Simulation summary

* clean Rh(111) surface, surface Rh atom (bonded to 9 Rh, and to N of the adsorbate; 0.1 Å above the adsorbate-free surface's top heavy atom) beside intact adsorbed HNEt2, adsorption density 1.01 nm⁻²: PBEsol ΔSCF on r2SCAN+rVV10 geometries (remark: its lab check passed, but had no case like this) core-level Rh 3d5/2 binding energy (from the Fermi level, calibrated to one measured line) 307.11 eV, core-level Rh 3d5/2 binding-energy shift (relative to the substrate's own line) -0.11 eV